DFT results

According to harmonic transition-state theory on RPBE//rev-vdW-DF2, the reaction CH3N(CH)CH3* + O* → CH3N(C)CH3* + OH* on Ru(0001) has a common logarithm of the rate constant of the forward reaction in s⁻¹ per site, at 200 °C and unit coverages of 2.0, a common logarithm of the rate constant of the forward reaction in s⁻¹ per site, at 300 °C and unit coverages of 4.1, a common logarithm of the rate constant of the forward reaction in s⁻¹ per site, at 400 °C and unit coverages of 5.5 and a log10 kb (s⁻¹ per site, unit coverages) at 300 °C of 2.8.
According to harmonic transition-state theory on r²SCAN+rVV10//rev-vdW-DF2, the reaction MoCp(CO)3* → MoCp(CO)2* + CO* on Mo(110) (remark: the same calculation in rev-vdW-DF2 missed its lab check on barriers) has a log10 of the forward rate coefficient in s⁻¹ at 200 °C of 8.2, a log10 of the forward rate coefficient in s⁻¹ at 300 °C of 9.2, a log10 of the forward rate coefficient in s⁻¹ at 400 °C of 9.8 and a log10 kb (s⁻¹ per site, unit coverages) at 300 °C of 7.8.
At the harmonic transition-state theory on RPBE//rev-vdW-DF2 level, the reaction Al(Me-amd)(CH3)* → Al(Me-amd)* + CH3* on Rh(111) (Me-amd: N,N'-dimethylacetamidinate) (remark: no saddle, as the path falls straight to the products) shows a log10 of the forward rate coefficient in s⁻¹ at 200 °C of 13.0, a log10 of the forward rate coefficient in s⁻¹ at 300 °C of 13.1, a log10 of the forward rate coefficient in s⁻¹ at 400 °C of 13.1 and a log10 kb (s⁻¹ per site, unit coverages) at 300 °C of 7.1.